Simulation summary

Task: estimate the MACE-MPA-0 (machine-learned potential) result for Cr4In (I4/m).
Answer: shear modulus (VRH average) 71.59 GPa, isotropic Young's modulus in the Voigt–Reuss–Hill (VRH) scheme 181.9 GPa, elastic stiffness c11 222.7 GPa, elastic stiffness c12 90.69 GPa, elastic stiffness c13 78.40 GPa and elastic stiffness c33 247.1 GPa

Task: estimate the GGA-PBEsol result for Ti5Si (Cmmm) (remark: doubtful: it relaxed to a cell whose proportions differ from the given one's by over 8%).
Answer: electronic density of states near the Fermi level (within about 0.2 eV) 1.351 states/eV per atom